[the study of a defect (r²SCAN, against HSE06's band edges)] Ti2Ir2ZnSn2 (I-42d), missing zinc atom: defect formation enthalpy at mid-gap E_F under the growth conditions most favourable to the defect = -0.37 eV